Compound	Space group	System	Method	Remark	Result
Ge5Si4C	R3m	(11-20) slab, 5.7-Å-thick slab	PBEsol	-	mean density of states in a window of roughly ±0.2 eV centred on E_F 0.237 states/eV per atom
TaAu2Cu	-	(110) film, about 8 Å thick, with Pd for the outermost Au	HISS+SOC	doubtful	mean density of states in a window of roughly ±0.2 eV centred on E_F 0.472 states/eV per atom
Mg6Zn2S3O2SeTe2	Pmm2	-	MACE-MPA-0 (machine-learned potential)	doubtful: it relaxed to a cell whose proportions differ from the given one's by over 8%	average volume per atom 22.1 A^3/atom
Mo3Re2S10	Cm	isolated sheet, 1 monolayer	r²SCAN	-	ionisation energy 4.60 eV
Ti3V2Al	Cmmm	-	r²SCAN	-	formation enthalpy -0.09 eV per atom
InGa7TeSe7	P3m1	neutral vacancy on the selenium sublattice (V_Se) (site 6 of 7), 48-site supercell, all Δμ = 0 relative to the elemental phases	optB86b-vdW	doubtful: it includes the strain energy of another functional's geometry	formation energy 3.03 eV
Co4ZnSi3	R3	neutral zinc antisite on the cobalt site (Zn_Co) (next to 6 Co, 5 Si and 2 Zn), 32-atom simulation cell	PBEsol	-	average nearest-neighbor outward relaxation at the defect site 0.035 Å; largest atomic shift in the host crystal 0.148 Å
MgRh2In	Fm-3m	(1 1 0) slab, 4.4-Å-thick slab	vdW-DF3-opt1	doubtful: it includes the strain energy of another functional's geometry	γ_surf 1.71 J/m^2
Pt2Pd7	P-31m	-	r²SCAN	-	unit-cell edge length a 4.788 Å; lattice parameter c 6.788 Å; density ρ 13.99 g cm⁻³; mean nearest-neighbour distance 2.759 Å; minimum interatomic distance 2.757 Å
YbTl3	-	film with its surfaces parallel to the (111) planes, ~8 Å thick	PBEsol	-	unit-cell edge length a 6.654 Å; mean nearest-neighbour distance 3.298 Å; vertical height h between the lowest and highest atoms 5.630 Å
SnPtS2Se2	C2	iron-for-tin substitution (Fe_Sn), sublattice concentration 1/4	MS1	-	net spin magnetisation per cell 4 μ_B; maximum atom-resolved spin moment 3.323 μ_B
Sc2Pd	Fd-3m	cobalt-for-palladium substitution (Co_Pd), sublattice concentration 1/8	PBEsol	-	substitution energy E_sub 1.15 eV
HfTa3Nb2N6	P3m1	neutral vacancy on the niobium sublattice (V_Nb) (site 2 of 2), 48-site supercell, all Δμ = 0 relative to the elemental phases	HSE06	doubtful: it includes the strain energy of another functional's geometry	formation energy 2.95 eV
Ru5Rh	C2/m	(100) surface, 12.3 Å film	HSE06	-	work function Φ 5.12 eV
HfZr3Ti4As4	Amm2	-	PBEsol	-	polycrystalline longitudinal sound velocity 5.754 km/s; isotropic aggregate V_S 3.170 km/s; Debye temperature (elastic) 408.3 K
cubic Laves phase TaCr2	-	-	PBEsol	-	mean density of states in a window of roughly ±0.4 eV centred on E_F 1.051 states/eV per atom